DFT results

Within MS-PBEl, the (100) surface of MgCdS2 in Pna21 (10.6 Å film) (remark: doubtful: it includes the strain energy of another functional's geometry) is found to have a surface energy σ of 0.4 J m⁻². The (110) surface of BaCa2Sn in Cmcm (9.5 Å film) was studied in hybrid DFT (HSE06) (remark: doubtful: it includes the strain energy of another functional's geometry), where its surface energy σ equals 0.7 J m⁻². a Cu₂FeAlO₄(101̄0) slab in P3̄m1, trigonal (7.3-Å-thick slab) was studied in r²SCAN+rVV10 (remark: doubtful: it includes the strain energy of another functional's geometry), where its surface energy σ equals 1.1 J m⁻². a PtAl₄Ge(1 0 1) slab in P4/mmm, tetragonal (6.9-Å-thick slab) was studied in r²SCAN+SOC (remark: doubtful: it includes the strain energy of another functional's geometry), where its surface energy σ equals 1.0 J m⁻². a MgMnBi₂S₄Br₂(0 1 0) slab in C2/m, monoclinic (7.8-Å-thick slab) was studied in PET-OMat-S (machine-learned potential) (remark: not the ground state), where its surface energy σ equals 0.3 J m⁻². a Li₂MgTiO₄(1 0 0) slab in I4̄m2, tetragonal (10.1-Å-thick slab) was studied in WC (remark: doubtful: it includes the strain energy of another functional's geometry), where its surface energy σ equals 0.9 J m⁻². an IrPt₄Pd₃(1 0 0) slab in I4/mmm, tetragonal (5.8-Å-thick slab) was studied in DFT (LDA) (remark: doubtful: it includes the strain energy of another functional's geometry), where its surface energy σ equals 2.7 J m⁻². Within DFT (r2SCAN), a CrIr₄(0 0 1) slab in I4/m, tetragonal (7.5-Å-thick slab) is found to have a surface energy σ of 2.8 J m⁻². Within HSE12s, a Ni₈Sb(1 1 0) slab in I4/mmm, tetragonal (10.6-Å-thick slab) (remark: doubtful: it includes the strain energy of another functional's geometry) is found to have a surface energy σ of 0.4 J m⁻². Within DFT-PBEsol, the (100) surface of Nb6WPd in I4/mmm (6.9 Å film) is found to have a surface energy σ of 2.6 J m⁻². Within DFT (r2SCAN), a BaAsF(0 1 0) slab in C2/m, monoclinic (4.5-Å-thick slab) is found to have a surface energy σ of 0.3 J m⁻². an IrCoGe₂(1 1 0) slab in Fm3̄m, cubic (6.3-Å-thick slab) was studied in PET-OMat-S (machine-learned potential), where its surface energy σ equals 0.6 J m⁻².